Compound & Space group & Functional & Remark & Result \\
\hline
Nd$_{2}$Ta$_{2}$O$_{7}$Cl$_{2}$ & C2/m & r2SCAN & - & stiffness matrix element C$_{44}$ 58.9 GPa; stiffness matrix element C$_{55}$ 44.3 GPa; stiffness matrix element C$_{66}$ 70.5 GPa; stiffness matrix element C$_{15}$ -22.9 GPa; stiffness matrix element C$_{25}$ -1.2 GPa; stiffness matrix element C$_{35}$ -19.9 GPa \\
La$_{2}$Pd$_{3}$AuZn$_{4}$ & P-4m2 & r2SCAN & - & stiffness matrix element C$_{11}$ 113 GPa; stiffness matrix element C$_{12}$ 74.4 GPa; stiffness matrix element C$_{13}$ 96.9 GPa; stiffness matrix element C$_{33}$ 120 GPa; stiffness matrix element C$_{44}$ 20.4 GPa; stiffness matrix element C$_{66}$ 4.5 GPa \\
SrLaAuTeSe2 & Cmcm & r²SCAN+rVV10 & elastically unstable & stiffness matrix element C$_{11}$ 101 GPa; stiffness matrix element C$_{12}$ 30.3 GPa; stiffness matrix element C$_{13}$ 13.9 GPa; stiffness matrix element C$_{22}$ 55.4 GPa; stiffness matrix element C$_{23}$ 25.6 GPa; stiffness matrix element C$_{33}$ 73.2 GPa \\
Sc$_{8}$Se$_{3}$S$_{4}$ & C2/m & r2SCAN & - & stiffness matrix element C$_{44}$ 31.6 GPa; stiffness matrix element C$_{55}$ 31.4 GPa; stiffness matrix element C$_{66}$ 31.4 GPa; stiffness matrix element C$_{15}$ -1.9 GPa; stiffness matrix element C$_{25}$ -0.3 GPa; stiffness matrix element C$_{35}$ -2.4 GPa \\
GeSbTe & Pnna & r²SCAN+rVV10 & - & stiffness matrix element C$_{44}$ 7.8 GPa; stiffness matrix element C$_{55}$ 8.5 GPa; stiffness matrix element C$_{66}$ 31.2 GPa \\
gillespite (BaFeSi$_{4}$O$_{10}$) & - & r²SCAN+U & - & stiffness matrix element C$_{11}$ 166 GPa; stiffness matrix element C$_{12}$ 97.4 GPa; stiffness matrix element C$_{13}$ 59.5 GPa; stiffness matrix element C$_{33}$ 93.6 GPa; stiffness matrix element C$_{44}$ 18.7 GPa; stiffness matrix element C$_{66}$ 47.1 GPa \\
Rb$_{3}$NbTe$_{3}$Se & R3m & r²SCAN+rVV10 & elastically unstable & stiffness matrix element C$_{11}$ 19.3 GPa; stiffness matrix element C$_{12}$ 11.9 GPa; stiffness matrix element C$_{13}$ 9.8 GPa; stiffness matrix element C$_{33}$ 27.7 GPa; stiffness matrix element C$_{44}$ 6.1 GPa; stiffness matrix element C$_{14}$ -7.0 GPa \\
Ti$_{4}$PTe$_{5}$ & C2/m & r2SCAN & - & stiffness matrix element C$_{44}$ 35.6 GPa; stiffness matrix element C$_{55}$ 32.2 GPa; stiffness matrix element C$_{66}$ 37.8 GPa; stiffness matrix element C$_{15}$ 3.9 GPa; stiffness matrix element C$_{25}$ -6.0 GPa; stiffness matrix element C$_{35}$ -9.0 GPa \\
CuMnO$_{2}$ & C2/m & r²SCAN+U & - & stiffness matrix element C$_{11}$ 134 GPa; stiffness matrix element C$_{12}$ 57.5 GPa; stiffness matrix element C$_{13}$ 91.1 GPa; stiffness matrix element C$_{22}$ 259 GPa; stiffness matrix element C$_{23}$ 109 GPa; stiffness matrix element C$_{33}$ 400 GPa \\
Na3Br2Cl & Immm & r²SCAN+rVV10 & - & stiffness matrix element C$_{44}$ 11.7 GPa; stiffness matrix element C$_{55}$ 23.0 GPa; stiffness matrix element C$_{66}$ 11.8 GPa \\
La4SiTeSe2 & P2/m & r²SCAN+rVV10 & - & stiffness matrix element C$_{44}$ 54.6 GPa; stiffness matrix element C$_{55}$ 53.3 GPa; stiffness matrix element C$_{66}$ 39.0 GPa; stiffness matrix element C$_{15}$ -22.7 GPa; stiffness matrix element C$_{25}$ 22.5 GPa; stiffness matrix element C$_{35}$ 1.4 GPa \\
ordered Mg$_{2}$IrSn$_{0.5}$Si$_{0.5}$ & P-6m2 & r2SCAN & - & stiffness matrix element C$_{11}$ 226 GPa; stiffness matrix element C$_{12}$ 125 GPa; stiffness matrix element C$_{13}$ 48.2 GPa; stiffness matrix element C$_{33}$ 146 GPa; stiffness matrix element C$_{44}$ 56.7 GPa \\